Computed values

- Sc₂In₃ [P4/m]: r2SCAN+D3(BJ) theoretical band gap 0.0 eV
- YPdBC, (100) film, roughly 9 angstroms thick, using the ordered phase's crystallographic axes, outermost palladium atoms replaced by platinum: DFT-HSE06 theoretical band gap 0.0 eV
- LaAsP [P21/c], (010) surface, 13.4 Å film: DFT-HSE06 theoretical band gap 0.0 eV
- fcc platinum, (311) surface plane, film thickness 7.1 Å: DFT-PBEsol theoretical band gap 0.0 eV [experiment: bulk Pt (Fm-3m): band gap 0 eV (a metal, no gap)]
- full-Heusler HfNi₂Sn: DFT-HSE06 theoretical band gap 0.0 eV [experiment: band gap 0 eV (Heusler, a metal, no gap)]
- CaLaCuGa [F-43m], (110) surface plane, film thickness 5.1 Å: r2SCAN+SOC theoretical band gap 0.0 eV
- zinc metastannate [R3m], sheet, 2-layer: HSE06+D3(BJ) theoretical band gap 0.3 eV [experiment: ZnSnO3 (phase not stated): band gap 3.5 eV (1e+20 carriers per cm³)]
- Ca₄NiS₆ [R-3c]: DFT-HSE06 theoretical band gap 1.1 eV
- Rb2AgBiCl6 [I4/m], (100) surface, 11.0 Å film: HISS theoretical band gap 3.5 eV
- AuCuNi₃Sn₂ [Cm], (010) surface plane, film thickness 7.8 Å: DFT-HSE06 theoretical band gap 0.0 eV
- ordered InSe₀.₅S₀.₅ [P6₃mc], sheet, 2-layer: rVV10 theoretical band gap 0.9 eV
- CuAg₃Al₄O₈ [R-3m]: DD-PBE0 theoretical band gap 3.1 eV
- ordered Ge₀.₂₅Si₀.₇₅ [I-42d], (110) surface plane, H-terminated 11.6 Å slab: DFT-HSE06 theoretical band gap 1.5 eV
- IrRh₂In₄ [R-3m], (10-11) surface plane, film thickness 7.7 Å: optB88-vdW theoretical band gap 0.0 eV
- BaP₃ [C2/m]: B3PW91 theoretical band gap 1.7 eV
- SrPd₃Ag₂ [P6/mmm]: BEEF-vdW theoretical band gap 0.0 eV